[r2SCAN] V4CoNi4 [I4/mmm]: formation enthalpy = -0.09 eV atom⁻¹
[r2SCAN+SOC] MgLa2NiIn [P4/mmm], +3% shear strain between [110] and [001]: N(E) within ~0.2 eV of E_F = 0.780 states/eV per atom, energy difference ΔE with respect to the unstrained lattice = 1.795 meV atom⁻¹, τ_shear = 0.674 GPa